Computed values

| formula | space group | system | method | nearest-neighbor distance averaged over all atoms [Å] | slab thickness d between the centres of the outermost atoms [Å] | shortest nearest-neighbor distance [Å] |
|---|---|---|---|---|---|---|
| Zr3CN2 | Immm | (010) surface, 9.3 Å film | PBE | 2.220 | 7.032 | 2.122 |
| ZrTaSi4 | F222 | (110) surface, 4.3 Å film | PBEsol | 2.531 | 2.369 | 2.470 |